Calculated properties

orthorhombic (Pca2_1) Hf0.5Zr0.5O2(001) ferroelectric capacitor with W(110) electrodes at zero bias, 8 cation planes thick, ordered alloy, bcc W strained to fit the film, abrupt single-domain model, polarization counted from cubic fluorite, with La in place of all the outermost cations and 1/2 O removed for each outermost cation at its top interface, polarized toward the top interface, at the interface that the polarization points away from / r²SCAN+rVV10 (remark: not checked against measurements) / interfacial separation (outermost film cations to first electrode plane) 2.79 Å / first-layer buckling of the electrode 0.25 Å / area-normalized Bader charge of the adjacent half-electrode 3.22 e/nm² / mean Bader charge on the outermost oxygen atoms of the film -1.26 e / largest outward offset of the film's O from its terminal cation layer 1.47 Å